With PBEsol, we obtain for rhombohedral Sn2Ge3SeTe4 (R3m, no. 160) (remark: without LO-TO splitting) an ω_max(Γ) of 167 1/cm.

With PBEsol, we obtain for orthorhombic Co2Al (Cmmm, no. 65) (remark: without LO-TO splitting) an ω_max(Γ) of 392 1/cm.

With MACE-MPA-0 (machine-learned potential), we obtain for rhombohedral Ti2Cr2CN3 (R-3m, no. 166) (remark: without LO-TO splitting) an ω_max(Γ) of 641 1/cm.

Calculations on monoclinic Cd2ZnTe3 (C2, no. 5) with PBEsol (remark: without LO-TO splitting) yield an ω_max(Γ) of 174 1/cm.

With PBEsol, we obtain for NiAg8 (I4/mmm) (remark: without LO-TO splitting) an ω_max(Γ) of 176 1/cm.

With PBEsol, we obtain for TiPd4Al3 (R-3m) (remark: without LO-TO splitting) an ω_max(Γ) of 283 1/cm.

Calculations on hexagonal SrCuAs (P-6m2, no. 187) with PET-OMat-S (machine-learned potential) (remark: without LO-TO splitting) yield an ω_max(Γ) of 196 1/cm.

Calculations on W5RuIr4 (P4/mmm) with PET-OMat-S (machine-learned potential) (remark: without LO-TO splitting) yield an ω_max(Γ) of 205 1/cm.

With MACE-MPA-0 (machine-learned potential), we obtain for tetragonal Y5AuCu4 (P4/mmm, no. 123) (remark: without LO-TO splitting) an ω_max(Γ) of 138 1/cm.

With MACE-MPA-0 (machine-learned potential), we obtain for trigonal MoCo3Si5 (P3m1, no. 156) (remark: without LO-TO splitting) an ω_max(Γ) of 347 1/cm.

With PBEsol, we obtain for rhombohedral Au3ZnSn3 (R-3, no. 148) (remark: without LO-TO splitting) an ω_max(Γ) of 156 1/cm.

Calculations on tetragonal CoNi4Cu (P4/mmm, no. 123) with PBEsol (remark: without LO-TO splitting) yield an ω_max(Γ) of 297 1/cm.

With PBEsol, we obtain for HfNbMnCo (F-43m) (remark: without LO-TO splitting) an ω_max(Γ) of 224 1/cm.

Calculations on monoclinic CsTlTeSe2 (C2/m, no. 12) with PBEsol (remark: without LO-TO splitting) yield an ω_max(Γ) of 179 1/cm.

With MACE-MPA-0 (machine-learned potential), we obtain for tetragonal ScV4Ru5 (P4/mmm, no. 123) (remark: without LO-TO splitting) an ω_max(Γ) of 295 1/cm.

Calculations on monoclinic MoIr5 (C2/m, no. 12) with PET-MAD-S 1.6 (machine-learned potential) (remark: without LO-TO splitting) yield an ω_max(Γ) of 186 1/cm.

With PBEsol, we obtain for tetragonal Sc3SnO (P4/mbm, no. 127) (remark: without LO-TO splitting) an ω_max(Γ) of 438 1/cm.

Calculations on tetragonal MgIrZn (I4mm, no. 107) with PBEsol (remark: without LO-TO splitting) yield an ω_max(Γ) of 311 1/cm.

Calculations on rhombohedral CaPd3Au2 (R-3m, no. 166) with PET-OMat-S (machine-learned potential) (remark: without LO-TO splitting) yield an ω_max(Γ) of 224 1/cm.

With EAM (force field), we obtain for Co2NiAl3 (P3m1) (remark: without LO-TO splitting) an ω_max(Γ) of 418 1/cm.

Calculations on tetragonal CaZn2AlSi (I-4m2, no. 119) with PET-OMAD-S (machine-learned potential) (remark: without LO-TO splitting) yield an ω_max(Γ) of 267 1/cm.

With PBEsol, we obtain for rhombohedral Mg4IrRh3 (R-3m, no. 166) (remark: without LO-TO splitting) an ω_max(Γ) of 327 1/cm.

With PBEsol, we obtain for tetragonal Y3Ru2In (P4/mmm, no. 123) (remark: without LO-TO splitting) an ω_max(Γ) of 215 1/cm.

Calculations on orthorhombic FrLi2As (Pmmn, no. 59) with PBEsol (remark: without LO-TO splitting) yield an ω_max(Γ) of 436 1/cm.

Calculations on Cs2PbCl2Br2 (I4/mmm) with PET-OMat-S (machine-learned potential) (remark: without LO-TO splitting) yield an ω_max(Γ) of 124 1/cm.

With PET-MAD-S 1.6 (machine-learned potential), we obtain for RbCaF3 (P4/mbm) (remark: without LO-TO splitting) an ω_max(Γ) of 447 1/cm.

Calculations on tetragonal CoNiCu3 (I4mm, no. 107) with PET-OMat-S (machine-learned potential) (remark: without LO-TO splitting) yield an ω_max(Γ) of 274 1/cm.

With PET-OMat-S (machine-learned potential), we obtain for tetragonal La2Ni2Ga (P4/mbm, no. 127) (remark: without LO-TO splitting) an ω_max(Γ) of 160 1/cm.

Calculations on monoclinic BaCuBSe3 (C2/m, no. 12) with SevenNet-l3i5 (machine-learned potential) (remark: without LO-TO splitting) yield an ω_max(Γ) of 701 1/cm.

Calculations on Mg5Pd (P4/mmm) with SevenNet-0 (machine-learned potential) (remark: without LO-TO splitting) yield an ω_max(Γ) of 249 1/cm.

Calculations on trigonal NaIrS2 (P-3m1, no. 164) with PET-MAD-S 1.6+D3(BJ) (machine-learned potential) (remark: without LO-TO splitting) yield an ω_max(Γ) of 340 1/cm.

Calculations on orthorhombic HfZr2Ti2N5 (Immm, no. 71) with PET-OMat-S (machine-learned potential) (remark: without LO-TO splitting) yield an ω_max(Γ) of 574 1/cm.